{"compound": "ferroelectric LiO3Ta(11-20)", "space_group": "R3c", "system": "5.1 Å thick", "method": "RPBE", "electron affinity [eV]": 2.31}
{"compound": "chalcopyrite As2CdSn(110)", "space_group": "I-42d", "system": "6.5 Å thick", "method": "HSE06+D3(BJ)", "calculated smallest direct gap [eV]": 1.133, "observed": "bulk As2CdSn (chalcopyrite, I-42d): band gap 0.26 eV (0 K)"}
{"compound": "Bi2GeTe4", "space_group": "R3m", "system": "two-dimensional crystal, 2-layer slab", "method": "rVV10", "mean distance to the nearest neighbour [Å]": 3.076, "height between the outermost atoms [Å]": 25.74, "mean spacing of the layers [Å]": 14.28}
{"compound": "As2GaIn2P(100)", "space_group": "Imm2", "system": "8.4 Å thick", "method": "PW91", "calculated smallest direct gap [eV]": 0.980}
{"compound": "AlTi", "space_group": "C2/m", "method": "EAM (force field)", "remark": "doubtful: it relaxed to a cell whose proportions differ from the given one's by over 8%", "volume [Å³ per atom]": 16.9}
{"compound": "NbS3SeSn", "space_group": "P3m1", "method": "r2SCAN+rVV10", "remark": "doubtful: it includes the strain energy of another functional's geometry", "formation energy [eV per atom]": -0.80}
{"compound": "O8Si3Sn", "space_group": "C2/m", "method": "DFT (PBE)", "mean electron effective mass [electron masses]": 0.35}
{"compound": "body-centered tetragonal C(101)", "system": "H-terminated 4.3 Å slab", "method": "r2SCAN+D4", "electron affinity [eV]": 0.57}
{"compound": "VSiC2", "space_group": "R3m", "system": "In substituting for V, 1 in 7", "method": "DFT (PBE)", "remark": "doubtful: it includes the strain energy of another functional's geometry", "substitution energy [eV]": 1.63}
{"compound": "AsIn4P3", "space_group": "R3m", "system": "neutral In vacancy (site 3 of 4), 32-atom supercell under +1% (0001) biaxial strain ({111} of the parent cubic lattice), pure-element chemical potentials", "method": "PET-OMat-S (machine-learned potential)", "formation energy [eV]": 3.58}
{"compound": "TiWTaC3", "space_group": "I4mm", "method": "DFT (PBE)", "density of states within about 0.4 eV of the Fermi level [states/eV per atom]": 0.329}
{"compound": "ZrTiO4", "space_group": "I-4m2", "method": "DFT (PBE)", "remark": "doubtful", "volume [Å³ per atom]": 13.1}